CsLiNpO₃ (space group No. 63) by r2SCAN meta-GGA -> energy of formation -2.70 eV/atom
CaPdAu₃ (space group No. 63) by r2SCAN meta-GGA -> energy of formation -0.52 eV/atom